Computed values

CHCO adsorbed on Al/Ru-terminated RuAl(110) by r²SCAN+rVV10//rev-vdW-DF2 (remark: the same calculation in rev-vdW-DF2 missed its lab check; the slab's lower magnetic state isn't used) → E_form (ref. CH₄(g), H₂O(g), H₂(g)) 2.56 eV
product complex formed when Nb(N(CH₃)₂)5 is protonolyzed by CH₃OH in the gas phase to Nb(N(CH₃)₂)4(CH₃O) and HN(CH₃)₂, singlet state by ωB97X-D3(BJ) → length of the Nb–N bond that is cleaved in the reaction 2.48 angstrom, Mayer bond order (MBO) of the Nb–N bond cleaved during the reaction 0.31, length of the H–O bond that is cleaved in the reaction 2.13 angstrom, Mayer bond order (MBO) of the H–O bond cleaved during the reaction 0.00, Nb-O bond distance (bond that forms during the reaction) 1.99 angstrom, niobium-oxygen bond order from Mayer analysis for the bond that the reaction forms 0.83
c-C(CH₃)(SiH₃)CHCHCHCH adsorbed on HfSi(210) with Si termination (cell axes b < c < a) by optB88-vdW//rev-vdW-DF2 (remark: the same calculation in rev-vdW-DF2 missed its lab check on binding energies) → Gibbs free energy change on adsorption (harmonic) at 200 °C and 10 Pa -0.52 eV, Gibbs free energy change on adsorption (harmonic) at 300 °C and 10 Pa -0.23 eV, Gibbs free energy change on adsorption (harmonic) at 400 °C and 10 Pa 0.07 eV
transition state in the aqueous cleavage of the Ga-O bond of Ga(OH)2(H2O)-OZn(OH)(H2O)2 (a cluster model of an oxide of In, Ga, Zn or Sn, such as IGZO or ITO) by acid hydrolysis with H3O⁺, 3 further explicit waters, etchant at 1 mol/L, hydrolysis; at this point: Ga-O forms, Ga-O breaks and H transfer by ωB97M-V/SMD//B3LYP-D4 → WBI of the Ga–O bond to the leaving group 0.19, IAO net charge q(Ga) of the central atom 1.35 e, IAO charge on the leaving O -0.98 e, Wiberg bond order (WBO) of the forming gallium–oxygen bond 0.40
the reaction Pt(CH3)2(cod)(g) + 5/2 chd(g) → Pt(s) + 7/2 C6H6(g) + C2H4(g) + C2H2(g) + 11/2 H2(g), chd: 1,3-cyclohexadiene, cod: 1,5-cyclooctadiene by CCSD(T) with measured sublimation enthalpies → enthalpy change of the reaction at 298 K 1.93 eV
defect complex V_O + 2 H near the heterointerface of an amorphous La₂O₃ film on amorphous SiO₂, within non-crystalline La₂O₃, 1.8 Å from interface no. 1 by HSE (remark: one site in one model; a metastable level; the passivant doesn't stay bonded at the defect; the defect moves or rebonds away from this site; includes a wider rearrangement of the stack; an unsure charge correction; its depth differs with its charge; this method missed its lab check) → thermodynamic transition level ε(+4/+3) relative to the valence band maximum of amorphous La₂O₃ 4.11 eV
hydroxylated anatase TiO₂(001) (4.7 terminal OH nm⁻²), reaction O-H* + O-TiF3* → (O)2TiF2* + HF (later ligand exchange; following O-H* + TiF4 → O-TiF3* + HF; the grafted Ti is bonded to one O and one OH of the surface), A = 1.28 nm² per surface cell by RPBE//r²SCAN+rVV10 (remark: not checked against measurements) → reaction energy ΔEr to the isolated products 0.31 eV, ΔEr to the adsorbed product state, prior to desorption 0.31 eV, E_des of the gaseous product 0.00 eV
a-Y₂O₃, one Ar atom, energetically preferred site in one glass model, centered 2.04 Å from the nearest atom of the unperturbed network, closest approach Ar–O at 2.91 Å, guest at rest by r²SCAN+rVV10 (remark: a learned potential made the glass; bonds of the glass change) → Ar Bader charge -0.05 e, maximum atomic displacement of the glass 1.22 angstrom, glass deformation energy E_def 0.26 eV, strain energy still stored in the matrix after removal of the gas species 0.19 eV
PtS₂ with a parallel MgCl₂ layer on top in AbC CaB stacking, site letters run upward, cations lowercase and anions uppercase, layers constrained to equal in-plane lattice constants by r²SCAN+rVV10 (remark: not checked against measurements) → energy difference ΔE from the AbC AbC configuration 55.37 meV per unit cell, interlayer separation measured between the facing planes of atoms 3.726 angstrom, electrostatic potential difference (vacuum above minus vacuum below) 59.8 mV
Si migration along the hcp Ru (10-12)[1-210] symmetric tilt GB by RPBE (remark: the same calculation in r2SCAN missed its lab check; may depend on the cell's width) → activation energy for migration of the Si interstitial or interstitialcy along [10-1-1] 2.80 eV
the reaction N2O* → NO* + N* on Ir(111) precovered with 1.9 (Cp) per nm², 1.61 nm² cell by harmonic transition-state theory on optB88-vdW//rev-vdW-DF2 (remark: the same calculation in rev-vdW-DF2 missed its lab check on clean surfaces' barriers; the layer rearranges into a lower form than its reference; the layer has a lower arrangement that the search missed; the barrier may be too high, as the path starts above the reactants' lowest state; counts from the reactant's rearranged layer; the top may be too high, as its layer is in a higher form than the reactant's) → log10 of the rate constant of the forward reaction in s⁻¹ at 200 °C 5.6, log10 of the rate constant of the forward reaction in s⁻¹ at 300 °C 7.0, log10 of the rate constant of the forward reaction in s⁻¹ at 400 °C 7.9
bare Cu(111), Al atom (in C2H6Al; bonded to 2 C, and to 3 Cu of the surface) of the adsorbed product of the step AlHMe2 → AlMe2* + H*, coverage 1.14 per nm² by r²SCAN+rVV10 (remark: the product may have lower forms) → bonded Al–C distance 1.97 angstrom, d_min(Al_ads–Cu_surf) 2.50 angstrom, maximum bond length r_max(Al–Cu_surf) 2.64 angstrom, vertical offset Δz from the highest non-H atom of the pre-adsorption surface 2.2 angstrom
Ti(CH₂)_ads → Ti_ads + CH₂_ads step on the Si/Ti-terminated Ti₅Si₃(0001) surface by RPBE//rev-vdW-DF2 (remark: this method puts whole depositions too far uphill; the program warned about an electronic state) → reaction energy E_rxn, non-interacting separate adsorbates -0.20 eV
added Co atom in a-SrTiO₃, charge state 0, averaged over the lowest-energy site in each cell by PBEsol on r²SCAN geometries (remark: not checked against measurements; a learned potential made the glass) → incorporation energy with respect to bulk Co 2.00 eV, solution energy relative to an isolated Co atom -3.82 eV
beta-silicon carbide, Co interstitial defect, defect charge +1, spin moment 2 μB, concentration 1·10²⁰ cm⁻³, neglecting scattering by free electrons and holes by r²SCAN + T-matrix and Boltzmann transport (remark: this method missed its lab check on dopants that give free carriers; the defect's scattering is probably a little low; leaves out scattering by the defect's spin or reorientation; may not be converged in the phonon mesh) → phonon thermal conductivity at 200 K 283 W/(m·K), phonon thermal conductivity at 400 K 165 W/(m·K), phonon thermal conductivity at 600 K 119 W/(m·K)
amorphous InGaZnO4 with 6.9 OH per nm², band of the symmetric C-H stretch of CH3 bonded to Ga (2 modes per cell) at the reacting site before the step O-GaMe2* + H2O → O-GaMe(OH)* + CH4 (earlier: GaMe3 binds at O-H and loses Me as CH4), 1.2 nm² cell by GGA-PBEsol (remark: not checked against measurements; one small patch, and a learned potential made the glass; noisy force constants; rough, from few k-points) → total in-plane IR intensity per cell (both components added) 30 km/mol
diamond cubic silicon, substitutional Ir, total spin moment of 1 μB in the 0 charge state and 0 μB in the -1 charge state by r²SCAN (remark: one charge would lose its carrier to a band; such barriers missed their lab check, and real ones can be far lower) → Eb,n (classical, CC diagram, q = 0 before capture) 0.03 eV, electron capture barrier from Marcus theory (initial charge state 0) 0.03 eV, nonradiative hole capture barrier in the Marcus approximation, charge state -1 before capture 0.88 eV
clean Ta(110), surface Ta atom (bonded to 2 H and 10 Ta, and to C of the adsorbate; 0.1 Å above the adsorbate-free surface's top heavy atom) beside reacted GaEt3 (split into C2H5Ga (on Ta), C2H5 (on Ta), C2H4 (on Ta) and H (on Ta)), surface concentration Γ = 0.81 nm⁻² by r²SCAN on r²SCAN+rVV10 geometries (remark: other products may be lower) → ground-state Bader charge of Ta 0.46 e, final-state Bader charge of Ta, including the core-hole charge -0.26 e
2H-WS2 [P63/mmc], N on S's site, net spin 1 μB at charge 0 and 0 μB at charge -1 by r²SCAN (remark: depends on the cell's size; such energies were too low in their lab check) → vertical optical emission energy, conduction band to defect, charge 0 before capture 0.97 eV, vertical absorption energy for exciting an electron from the defect at charge -1 to the conduction band 0.99 eV, vertical emission energy for radiative capture of a hole by the defect in charge state -1 0.10 eV, vertical photoionization energy for hole emission from charge state 0 0.12 eV
Al [Fm-3m], K migration by the vacancy mechanism, on Al's site, paired with a vacancy of Al by PBEsol on r²SCAN geometries (remark: the same calculation in r2SCAN missed its lab check on differences between solutes) → activation energy of diffusion with equilibrium vacancies 0.82 eV, activation energy of diffusion at a fixed vacancy concentration 0.13 eV
a-In–Ga–Zn–O with cation ratio In:Ga:Zn = 1:3:6, hydroxyl's O at interstitial H (charge +1) by LAK with a full core hole on r²SCAN geometries (remark: such values missed their lab check; a learned potential made the glass; some sites aren't minima in HSE06; some sites include a lasting rearrangement of the glass) → O K-edge XANES onset at 0.25 Mb (mean of the 3 sites with 1 In and 1 Zn nearest neighbours, broadened by 1 eV, energy scale aligned to the measured ZnO peak) 533.08 eV, O K-edge XANES onset at 0.25 Mb (mean of the 6 sites with 1 In and 2 Zn nearest neighbours, broadened by 1 eV, energy scale aligned to the measured ZnO peak) 533.45 eV, O K-edge onset for O bonded to 3 Zn (σ = 0.25 Mb, 1 eV broadening, calibrated to expt. ZnO peak, avg. of 8 sites) 533.80 eV, centre of gravity of the oxygen K-edge absorption spectrum over 528–548 eV, with 1 eV broadening and calibration to the measured peak of ZnO, averaged across 31 sites 539.49 eV, centroid energy Ec of the O K-edge X-ray absorption spectrum (integration window 528–548 eV, 1 eV broadening, measured ZnO peak as energy calibrant, smallest value for 31 sites) 538.98 eV, O K-edge absorption centroid (528–548 eV, 1 eV broadening, calibrated to the measured ZnO peak, maximum over 31 sites) 539.92 eV
(101) surface of α-cristobalite SiO₂ with 4.9 Q³ silanols/nm², band of the Si-O stretch of OH bonded to Si (mixed with the bend of OH bonded to Si; motion of the slab's own bonds; one mode per cell) at the reacting site before the step O-Hf(OMe)3* → O-HfH(OMe)2* + H2C=O (earlier: Hf(OMe)4 monomer binds at O-H and loses OMe as MeOH), in-plane cell area of 1.6 nm² by r²SCAN+rVV10 (remark: not checked against measurements) → infrared intensity I⊥ (per cell, field perpendicular to the surface plane) 1.0 km/mol
amorphous AlOF, ligand transfer F* + AlCl(CH3)2 → Cl* + AlF(CH3)2, which hands Cl to a top Al atom (originally bonded to 4 F and 2 O), surface area of 1.39 nm² per cell by RPBE//r²SCAN+rVV10 (remark: not checked against measurements; one site of one small amorphous model; the starting site has a lower form) → energy of the deepest well located, relative to the separated reactants -0.79 eV, reaction energy from the most stable bound state found to the separated products 1.29 eV
gaseous GaH2(hmds), name: (bis(trimethylsilyl)amido)dihydridogallium by ωB97X-D3(BJ) → vibrational zero-point energy 6.666 eV
GaN(10-10), with one F on each top Ga and one H on each top N, after replacing 6.1 N per nm² by 3 F each, reaction N(surface) + 3 HF(g) → 3 F(surface) + NH3(g), 0.99 nm² cell by r²SCAN+rVV10 (remark: not checked against measurements) → mean energy of reaction for building up this coverage from zero -2.04 eV, mean reaction energy between 4.1 nm⁻² and this coverage -2.56 eV
a-HfSiO₄, reaction Si-O + NH3 → Si-NH2 + H-O of one molecule with one Si-O bond, product structure from scission of a representative 1.62 Å bond in a 133° Si–O–Si bridge, target Si originally bound to 4 O, departing O to 2 Si by r²SCAN+rVV10 (remark: a learned potential made the glass; other bonds change too; the search may have missed a lower form) → Bader atomic charge Q of the attacked silicon centre 3.21 e, QTAIM charge of the leaving O atom -1.45 e, Bader charge of the nitrogen from the molecule -1.68 e, atoms-in-molecules (AIM) net charge of the transferred hydrogen 0.66 e
H interstitial close to the Ge(001)/Al₂O₃ interface, 0.9 Å into the amorphous Al2O3 from interface 1, the upper (001) face of Ge against Al2O3, bonded to 1 O at charge +1, bonded to 1 O at charge -1 by HISS (remark: one site in one model; includes a wider rearrangement of the stack; the H stays a proton, with its electrons on the stack's own atoms; the same calculation in HSE06 missed its lab check) → U_eff (q = 0) -0.41 eV
clean monoclinic ZrO₂(-111) surface, one impact of a neutral 25 eV Ar atom, θ = 0° from the surface normal, impact parameter b = 0.79 Å (O, depth 1.2 Å) and 1.61 Å (Zr, depth 1.2 Å), T_slab = 0 K, depth = 0 at the topmost host atom, negative above by r²SCAN molecular dynamics (remark: one trajectory, not a mean) → projectile nearest-neighbour distance after 34.8 fs 1.87 angstrom, projectile nearest-neighbour distance after 51.6 fs 2.20 angstrom, projectile nearest-neighbour distance after 115.3 fs 2.80 angstrom, projectile nearest-neighbour distance after 152.6 fs 2.95 angstrom, projectile nearest-neighbour distance after 188.5 fs 3.56 angstrom, projectile nearest-neighbour distance after 225.1 fs 4.36 angstrom
wurtzite zinc oxide, Ag–S complex (Ag(Zn)–S(O)), charge 0, spin 1/2, about C3v symmetry, nucleus: O with 3 Zn at 1.93 to 1.95 Å and 1 Ag at 2.19 Å, 2.19 Å from the atom with the most spin, mean of 3 alike by HSE → integrated p spin density inside the atomic PAW sphere 0.064 electrons
electron-impact ionization of the gaseous tetrahydrofuran adduct of ScCl₃ yielding the THF cation, neutral ScCl₃ and 2 electrons, thf: tetrahydrofuran by PBE0-D3(BJ)//ωB97X-D3(BJ) (remark: not checked against measurements) → 0 K thermochemical threshold energy 10.67 eV
[Ca(C₂H₃O₂)(OH)(H₂O)₄] (solvent: water), distorted capped octahedral, singlet, ligand bound by 2 carboxyl O; ligand, in any protonation state: acetate by ωB97M-V/SMD//B3LYP-D4 with no outer waters → E_HOMO -10.154 eV, lowest unoccupied MO energy (orbital may be spatially diffuse) 0.507 eV, solvation energy ΔE_solv in implicit solvent -151.3 kJ/mol, dipole moment μ 11.05 D
the gas-phase protolysis RhF5I + HI → RhF4I2 + HF by ωB97M-V//ωB97X-D3(BJ) → Eckart tunneling factor at the highest transition state at 100 °C, quartet path 1, Eckart tunneling factor at the highest transition state at 200 °C, quartet path 1, Eckart tunneling factor at the highest transition state at 300 °C, quartet path 1, Eckart tunneling factor at the highest transition state at 400 °C, quartet path 1